Computed values

low-density amorphous InGaZnO<sub>4</sub> (5.24 g/cm³), O atom (bonded to 1 In, 1 Ga and 1 Zn; 2.14 Å from the defect) at interstitial H (charge +1; as a hydroxyl; nearest metals In at 2.8 Å, Zn at 2.9 Å, In at 3.0 Å, Zn at 3.0 Å and In at 3.1 Å) by HSE06 on r²SCAN geometries (remark: such values missed their lab check; a learned potential made the glass; includes a lasting rearrangement of the glass) -> C_Q(¹⁷O) 4.98 MHz